Computed values

compound & case & functional & remark & result \\
\hline
hydroxylated monoclinic HfO2(-111), with 2.3 terminal OH and 2.3 bridging OH per nm² & reaction O-H* + Hf(NMe2)4 → O-Hf(NMe2)3* + HNMe2 (Hf(NMe2)4 = tetrakis(dimethylamido)hafnium) at a full inhibitor layer of (dimethylamino)trimethylsilane (bound by SiMe3(NMe2) + H* → SiC3H9* + C2H7N; 3.1 per nm²), 1.31 nm² cell & r²SCAN+rVV10 & not checked against measurements; from a constrained structure, not a true saddle & transition-state energy relative to the separated reactants 3.72 eV; activation energy from the adsorbed state 4.38 eV; ΔE$_{TS}$ = E$_{TS}$(with inhibitor) − E$_{TS}$(without inhibitor), best site on each surface 6.57 eV \\
bare TiN(100) & Mo(CO)6 adsorbed on a full inhibitor layer of butylamine (bound by BuNH2 → C4H10N* + ½ H2; 5.6 per nm²), less one molecule per cell,, 1.78 nm² cell & rev-vdW-DF2//r²SCAN+rVV10 & not checked against measurements; the adsorbed precursor has a lower state, perhaps behind a barrier & E$_{ads}$ of the molecule (negative = bound) -0.03 eV \\
amorphous SiO$_{2}$ surface with an OH density of 4.1 nm⁻² & GaCl3 adsorbed on a full inhibitor layer of (dimethylamino)trimethylsilane (bound by SiMe3(NMe2) + H* → SiC3H9* + C2H7N; 2.8 per nm²), less one molecule per cell,, 1.45 nm² cell & transition-state theory on rev-vdW-DF2//r²SCAN+rVV10 & not checked against measurements; one patch of a glass that a learned potential made; the slab has a lower form; with estimated vibrations & Arrhenius desorption activation energy of the intact molecule at 250 °C 0.89 eV; 150 °C rate constant for desorption as the intact molecule, as log10(k/s⁻¹) 7.3; 250 °C rate constant for desorption as the intact molecule, as log10(k/s⁻¹) 9.3; 350 °C rate constant for desorption as the intact molecule, as log10(k/s⁻¹) 10.7 \\
Cu (111), bare & reaction MoO2Cl2 → MoO2Cl* + Cl* at a full inhibitor layer of acetic acid (bound by AcOH → C2H3O2* + ½ H2; 6.7 per nm²), less one molecule per cell,, 1.48 nm² cell, gas at 10 Pa & transition-state theory on optB88-vdW//r²SCAN+rVV10 & not checked against measurements; from a constrained structure, not a true saddle; the inhibitors move aside, over an unknown barrier; the top is only an upper limit; the top may be a constrained point on the way into the layer; with estimated vibrations & log10 k$_{r}$ (reverse reaction, k$_{r}$ in s⁻¹) at 400 °C 7.4 \\
Ru (0001), bare & reaction Hf(NMe2)4 → Hf(NMe2)3* + NMe2* (Hf(NMe2)4 = tetrakis(dimethylamido)hafnium) at a full inhibitor layer of diethyl disulfide (bound by Et2S2 → 2 C2H5S*; 2.5 per nm²), 1.57 nm² cell & r²SCAN+rVV10 & the inhibitors move aside, over an unknown barrier & net Bader charge of the reacting Ru atom at the TS 0.19 e; net Bader charge of the reacting Hf atom at the TS 2.34 e; net Bader charge of the reacting N atom at the TS -1.07 e \\
W (110), bare & HfCl4 adsorbed on a full inhibitor layer of phenol (bound by phenol → C6H5O* + ½ H2; 2.7 per nm²), less one molecule per cell,, 1.48 nm² cell & transition-state theory on r²SCAN+rVV10 & not checked against measurements; with estimated vibrations & Arrhenius desorption activation energy of the intact molecule at 250 °C 2.67 eV; log10(ν$_{des}$ / s⁻¹) for desorption of the intact molecule at 250 °C 18.3; 150 °C rate constant for desorption as the intact molecule, as log10(k/s⁻¹) -13.4; 250 °C rate constant for desorption as the intact molecule, as log10(k/s⁻¹) -7.4; 350 °C rate constant for desorption as the intact molecule, as log10(k/s⁻¹) -3.3 \\